* monoclinic ZrO2 in P21/c, Cl on O's site next to F on O's site, charge +1, spin 1/2, on the O site with 3 Zr at a mean 2.09 Å and the O site with 3 Zr at a mean 2.09 Å, about C1 symmetry, nucleus: Zr with 5 O at 2.11 to 2.21 Å, 1 F at 2.30 Å and 1 Cl at 2.45 Å, with the most spin: hybrid DFT (HSE06) net spin on the atom (in its Voronoi cell) 0.472 electrons, net s spin on the atom (in its PAW sphere) 0.038 electrons, net p spin on the atom (in its PAW sphere) -0.001 electrons, net d spin on the atom (in its PAW sphere) 0.358 electrons, net f spin on the atom (in its PAW sphere) 0.001 electrons
* the reaction SiH2I2* → SiHI2* + H* on Co/Si-terminated CoSi(100) precovered with 1.3 iPr-amd per nm², 1.56 nm² cell, iPr-amd: N,N'-diisopropylacetamidinate: optB88-vdW//rev-vdW-DF2 (remark: the same calculation in rev-vdW-DF2 missed its lab check on clean surfaces' barriers) activation barrier from the adsorbed reactant 0.22 eV, energy of the transition state relative to the gas-phase reactant -1.87 eV
* the reaction HfCp2Cl2* + SiI3* → HfCp2Cl* + SiClI3* on Si-terminated HfSi(210) (axes b < c < a): harmonic transition-state theory on rev-vdW-DF2 (remark: this method missed its lab check on barriers; an adsorbate has partly split; a pose with a barely broken bond is lower; only an estimate, as no saddle converged) log10 of the backward rate constant in s⁻¹ (300 °C, per site at unit coverages) 4.5
* beta-trisilicon tetranitride, Rh at an interstitial site (Rh_i), charge -3, atom: Rh with 4 Si at 2.32 to 2.46 Å and 7 N at 2.60 to 2.94 Å, part of the defect: r2SCAN ΔSCF (remark: such values missed their lab check, which had only other elements; metastable, as the same atoms form a lower defect) core-level Rh 3d binding-energy shift (relative to interstitial Rh at charge -1) 0.63 eV, initial-state part of the Rh 3d shift (relative to interstitial Rh at charge -1) 0.49 eV, final-state (screening) part of the Rh 3d shift (relative to interstitial Rh at charge -1) 0.14 eV
* W vacancy near the interface of h-BN on monolayer WSe2, 3.2 Å into the monolayer WSe2 from interface 2, at a site bonded to 6 Se: TASK (remark: one site in one model; includes a wider rearrangement of the stack; the carrier is trapped on other atoms nearby; not converged with the cell's size; the same calculation in HSE06 missed its lab check) effective correlation energy U (charge 0) 0.88 eV, effective correlation energy U (charge -1) 0.65 eV, effective correlation energy U (charge -2) 0.83 eV
* O_i near the o-Hf0.5Zr0.5O2(100)/a-Al2O3 interface, 4.4 Å into the amorphous Al2O3 from interface 1, bonded to 3 Al at charge 0, bonded to 3 Al at charge -2: TASK (remark: one site in one model; a metastable level in HSE06; the defect moves or rebonds away from this site; a charge may be bound only by the small cell; its depth differs with its charge; the same calculation in HSE06 missed its lab check) transition level above valence band of orthorhombic Hf0.5Zr0.5O2 (0/-1) 2.12 eV
* 3C-SiC crystal (F-43m) with 3.0×10²¹ titanium atoms per cubic centimeter incorporated on 6.25% of its carbon sites, periodic array of neutral dopants, at the undoped r2SCAN lattice, site symmetry 3m, no spin-orbit coupling: LAK on r2SCAN geometries (remark: not checked against measurements; the valence band edge is ill-defined) shift on doping of the lowest level into which the valence band edge splits -0.496 eV, spectral weight of the lowest level into which the valence band edge splits 39 %, shift on doping of the second-lowest level into which the valence band edge splits -0.451 eV, spectral weight of the second-lowest level into which the valence band edge splits 22 %, shift on doping of the third-lowest level into which the valence band edge splits 1.207 eV, spectral weight of the third-lowest level into which the valence band edge splits 22 %
* Hf(cyclo[CCHCHCHCH])Cp(NH)Cl adsorbed on Hf/N-terminated HfN(100): optB88-vdW//rev-vdW-DF2 (remark: the same calculation in rev-vdW-DF2 missed its lab check) formation energy (against Hf(s), CH4(g), HCl(g), NH3(g) and H2(g)) 4.10 eV
* monoclinic hafnium dioxide in P2_1/c, No. 14, W–Sr defect pair (W_Hf–Sr_Hf), charge -1, spin 1/2, about C1 symmetry, nucleus: Hf with 7 O at 2.06 to 2.26 Å, 3.45 Å from the atom with the most spin: hybrid DFT (HSE06) (remark: hardly checked against measurements for such a metal; the isotropic part lacks core polarization) isotropic ¹⁷⁷Hf hyperfine coupling a 7.29 MHz, axial ¹⁷⁷Hf hyperfine coupling b (A∥ = a + 2b) -0.19 MHz
* amorphous Ga-Zn oxide (Ga:Zn = 1:2), O atom (neighbours Ga at 1.83 Å (which has 4 O), Ga at 1.95 Å (5 O), Zn at 2.14 Å (4 O), Zn at 2.37 Å (5 O); 2.97 Å from the defect) at an O vacancy (charge +2; the missing O was bonded to 2 Ga and 1 Zn; nearest metals Zn at 2.8 Å, Ga at 2.9 Å, Ga at 3.0 Å, Zn at 3.0 Å and Ga at 3.3 Å): LAK with a full core hole on r2SCAN geometries (remark: such values missed their lab check; a learned potential made the glass; includes a lasting rearrangement of the glass) shift of the onset of the O K-edge absorption (relative to the same atom without the defect) 0.20 eV, shift of the centroid of the O K-edge absorption (relative to the same atom without the defect) -0.19 eV
* Co_1 on Cu(110): transition-state theory on PBEsol with r2SCAN+rVV10's prefactor (remark: the same calculation in r2SCAN+rVV10 missed its lab check on barriers; the adatom is metastable, as it's lower once it enters or rearranges the surface; the prefactor is assumed, and may be tenfold off) rate per path of hopping in the easiest direction (25 °C) 3.6e+06 s⁻¹, rate per path of hopping in the easiest direction (100 °C) 5.9e+07 s⁻¹, rate per path of hopping in the easiest direction (250 °C) 1.4e+09 s⁻¹, rate per path of hopping in the easiest direction (400 °C) 8.6e+09 s⁻¹
* reaction Al(dmap)I* → Al(dmap)* + I* on Al/Cu-terminated θ-CuAl2(101), dmap: 1-dimethylamino-2-propoxide: rev-vdW-DF2 (remark: this method missed its lab check) activation barrier from the adsorbed reactant 0.27 eV
* surface dissociation step PF2* + * → PF* + F* on Co/Si-terminated CoSi2(110): harmonic transition-state theory on r2SCAN+rVV10//rev-vdW-DF2 (remark: the same calculation in rev-vdW-DF2 missed its lab check on barriers) log10 of the forward rate constant in s⁻¹ (200 °C) 5.8, log10 of the forward rate constant in s⁻¹ (300 °C) 7.1, log10 of the forward rate constant in s⁻¹ (400 °C) 8.1, log10 of the backward rate constant in s⁻¹ (300 °C, per site at unit coverages) 1.4
* amorphous In-Ga-Zn oxide (In:Ga:Zn = 5:1:6), O atom (bonded to 1 In, 1 Ga and 2 Zn; 3.40 Å from the defect) at an O vacancy holding two H (charge +2; as one H on metal and a hydroxyl; the missing O was bonded to 4 Zn; nearest metals Zn at 1.9 Å, Zn at 1.9 Å, Zn at 2.0 Å, Zn at 2.0 Å and Ga at 3.6 Å): DFT (r2SCAN) (remark: such values missed their lab check; a learned potential made the glass) quadrupole coupling C_Q of ¹⁷O 2.20 MHz, field-gradient asymmetry η 0.52
* Sc(N(CH3)2)3 adsorbed on Al/Sc-terminated Al3Sc(111) precovered with 5.4 C2H5 per nm², 2.03 nm² cell: RPBE//rev-vdW-DF2 (remark: the same calculation in rev-vdW-DF2 missed its lab check on clean surfaces; it binds differently on the clean surface) change in adsorption energy from the clean surface (positive if weaker) 1.09 eV
* bixbyite indium sesquioxide in Ia-3, No. 206, Zn–Ge defect pair (Zn_In–Ge_In), charge +1, spin 1/2, on the In site with 6 O at a mean 2.18 Å and the In site with 6 O at a mean 2.19 Å, about C1 symmetry, nucleus: In with 6 O at 2.11 to 2.27 Å, 2.27 Å from the atom with the most spin: DD-PBE0 on HSE06 geometries (remark: a lower, rearranged state exists; the isotropic part lacks core polarization) isotropic ¹¹⁵In hyperfine coupling a -82.7 MHz, axial ¹¹⁵In hyperfine coupling b (A∥ = a + 2b) -1.41 MHz
* α-cristobalite SiO2(101) surface with a single-silanol density of 4.9 nm⁻², reaction O-Ni(C5H5)* + NH3 → O-Ni(NH2)* + CpH (co-reactant's ligand exchange; following O-H* + NiCp2 → O-Ni(C5H5)* + CpH; the grafted Ni is bonded to one O of the surface), 1.63 nm² cell: rev-vdW-DF2//r2SCAN+rVV10 (remark: r2SCAN+rVV10 missed its lab check on barriers) activation barrier (from the adsorbed state) 2.15 eV, transition-state energy (relative to the separated reactants) 1.26 eV, reverse barrier (from the adsorbed products) 0.70 eV, overall barrier (largest rise from any state to a later one, desorption included) 2.31 eV
* gas-phase silylation Co(Me-amd)2 + SiH4 → Co(Me-amd)(SiH3) + HMe-amd, HMe-amd: N,N'-dimethylacetamidine, Me-amd: N,N'-dimethylacetamidinate: PBE0-D3(BJ)//ωB97X-D3(BJ) (remark: not checked against measurements; the saddle lies below the separated products) activation enthalpy at 298 K (from separated reactants, quartet path) 63.2 kJ/mol
* V_O filled by two H in amorphous In-Ga-Zn-O, In:Ga:Zn = 3:1:2, mean over sites: HSE06 (relaxed in HSE06) (remark: a learned potential made the glass; not checked against measurements) lowest single-hop barrier (charge 0, H moves among the metals) 0.63 eV
* Ru/o-HfO2/Ru stack in short circuit ((111)-oriented Pca2_1 film, (0001)-oriented metal), 6 cation planes thick, hcp Ru strained to fit the film, abrupt single-domain model, polarization counted from cubic fluorite, with 1/2 O removed and 1/2 F added for each outermost cation at its top interface, polarized toward the top interface: LDA on r2SCAN+rVV10 geometries (remark: the same calculation in HSE06 missed its lab check) electron barrier (interface that the polarization points away from) 1.72 eV, electron barrier (interface that the polarization points toward) 1.82 eV, hole barrier (interface that the polarization points away from) 2.54 eV, hole barrier (interface that the polarization points toward) 2.43 eV
* Ge-Ge bond cleavage in Ge(GeH3)(OH)2-GeH3 (a cluster model of germanium) by OH⁻ in aqueous solution, 2 further explicit waters, etchant at 1 mol/L, associative path: PBE0-D3(BJ)/SMD//B3LYP-D4 (remark: this method missed its lab check; the change with temperature is unreliable; ωB97M-V's barriers for Ge and SiGe are far above those from measured etch rates) log10 of the Eyring rate per bond in s⁻¹ (80 °C, 1 mol/L of etchant) 3.0
* monoclinic (P21/c) Hf0.75Zr0.25O2 with Gd on 6.25% of the cation sites and compensating vacancies on 1.56% of the O sites, stress-free, one quasi-random Hf23Zr7Gd2O63 cell: DFT (LDA) (remark: not checked against measurements) mean optical permittivity 4.98
* pristine Ru(0001), band of the symmetric Ru-C stretch of CH bonded to two C and Ru (2 modes per cell) at the reacting site after the step RuCp2 → Ru(C5H5)* + C5H5*, 1.0 nm² cell: DFT-PBEsol (remark: the product may have lower forms) mean length of the stretching bonds 2.250 Å
* second transition state in the aqueous oxidation of the Si-Ge bond of Si(OH)3-GeH3 (a cluster model of SiGe) by H2O2 with NH3, 3 further explicit waters, etchant at 1 mol/L, its parts already together, multistep oxidation; at this point: Ge-O forms, Si-Ge breaks, O-O breaks and H transfer: ωB97M-V/SMD//B3LYP-D4 Si-Ge Wiberg bond order (bond to the leaving group) 0.56, intrinsic atomic orbital charge on the central Si 1.67 e, intrinsic atomic orbital charge on the leaving Ge 0.05 e
* orthorhombic (Pca2_1) ZrO2(001) ferroelectric capacitor with Ti-terminated TiN(111) electrodes at zero bias, 8 cation planes thick, rock-salt TiN strained to fit the film, abrupt single-domain model, polarization counted from cubic fluorite, with 1/2 O added for each outermost cation at its top interface: r2SCAN+rVV10 (remark: not checked against measurements; a band edge is near the Fermi level in r2SCAN+rVV10, so carriers may spill into the film; electrons in the film probably pin an interface's barrier; such voltages were far off in lab checks, mostly with the wrong sign) built-in voltage (top electron barrier minus bottom, at zero displacement field) -0.11 V
* ordered In0.5Ga0.5As, recoil event initiated on the gallium sublattice, CuAu-ordered zinc blende structure, bonded to 4 As, 144-atom cell at 0 K, kicked about 3° off [100], 51° from pointing at a bonded neighbour, on a line that passes 1.9 Å from the As atom 4.5 Å ahead, one trajectory after a recoil of 17.2 eV: DFT (r2SCAN) (remark: not checked against measurements) energy stored in the relaxed damage 4.74 eV
* Zn-decorated Σ7(321)/[-111] STGB in bcc-Mo, substituting for Mo, 2.69 solute atoms per nm²: LAK + Landauer transport (remark: the same calculation in r2SCAN missed its lab check on pure metals' clean boundaries; may not be converged) specific resistance added to the clean boundary's 0.295 fΩ m², specific resistance 1.10 fΩ m², mean electron reflection probability 55.7 %, Landauer conductance per area 0.5076 ×10¹⁵ S/m²
* amorphous InGaZnO4 with 6.9 OH/nm², band of the bend of OH bonded to Ga and Mo (one mode per cell) at the reacting site before the step O-MoO2Cl* + H2O → O-MoO2(OH)* + HCl (earlier: MoO2Cl2 binds at O-H and loses Cl as HCl), 1.2 nm² cell: DFT-PBEsol (remark: not checked against measurements; one small patch, and a learned potential made the glass; rough, from few k-points) infrared intensity (per cell, summed over both in-plane directions) 200 km/mol
* Zn0.67Mg0.33O:Ca (8.33 cat%), layered hexagonal structure with the layers fixed flat, stress-free, one quasi-random Zn28Mg16Ca4O48 cell: DFT-PBEsol (remark: not checked against measurements) lattice constant a 3.490 Å, lattice constant c 4.385 Å
* wurtzite gallium mononitride in P6_3mc, No. 186, P–Li defect pair (P_N–Li_Ga), charge -1, spin 1/2, about C3v symmetry, nucleus: N with 4 Ga at 1.95 to 1.96 Å, 3.4 Å from the atom with the most spin, mean of 3 alike: r2SCAN on HSE06 geometries (remark: in a test radical the isotropic part was over 25% off the all-electron value) isotropic ¹⁴N hyperfine coupling a 5.49 MHz, axial ¹⁴N hyperfine coupling b (A∥ = a + 2b) 1.85 MHz
* HfSiO4 glass, reaction Si-O + H2S → Si-SH + H-O of one molecule with one Si-O bond, at one 1.66 Å bond picked as typical, with the attacked Si bonded to 4 O, and the leaving O to 1 Si and 2 Hf at angles of 100° and 101° to the bond: r2SCAN+rVV10 (remark: not checked against measurements; a learned potential made the glass; the search is unsure in glasses with a metal) energy of the molecule beside the bond before it reacts (relative to the free gas and the empty glass) 0.04 eV
* the third transition state in the aqueous cleavage of the Si-O bond of Si(CH3)F2-OSiH3 (a cluster model of a low-k organosilicate) by HF with H3O⁺, 3 further explicit waters, etchant at 1 mol/L, its parts already together, associative path; at this point: Si-O breaks: ωB97M-V/SMD//B3LYP-D4 Si-O Wiberg bond order (bond to the leaving group) 0.25, intrinsic atomic orbital charge on the central Si 1.95 e, intrinsic atomic orbital charge on the leaving O -0.86 e